First-principles data

Calculations on a sheet of SnO (+2% biaxial strain in its plane) with PBEsol yield a computed electronic band gap of 2.78 eV. Calculations on Al$_{5}$BN$_{6}$ [P3m1] (at 7.5 GPa) with r2SCAN yield a computed electronic band gap of 5.00 eV.